interstitial O near the interface of SiO2 on Si(110), 0.3 Å into the amorphous SiO2 from interface 1, bonded to 2 Si at charge 0; TASK (remark: one site in one model; shallow levels aren't counted; the defect moves or rebonds away from this site); charge state stable for all Fermi levels in the Si band gap: 0.00 e